First-principles data

Crystal & Case & Method & Remark & Reacting Si-C distance at the transition state [Å] & Reacting La-O distance at the transition state [Å] & Reacting Si-O distance at the transition state [Å] & Shortest of the 5 reacting La–C distances at the transition state [Å] & Maximum reacting La-C separation at the transition state among 5 [Å] \\
\hline
a-HfO2 with an OH site density of 6.7 sites/nm² & reaction O-[C3H9Si]* + LaCp3 → O-La(C5H5)2* + [C3H9Si]C5H5 (LaCp3 = tris(cyclopentadienyl)lanthanum) at a full inhibitor layer of (dimethylamino)trimethylsilane (bound by SiMe3(NMe2) + H* → SiC3H9* + C2H7N; 2.5 per nm²), less one molecule per cell,, surface cell area 1.19 nm² & r²SCAN+rVV10 & a spectator ligand has slipped on or left its metal; one patch of a glass that a learned potential made & 2.15 & 2.43 & 2.07 & 2.99 & 3.03 \\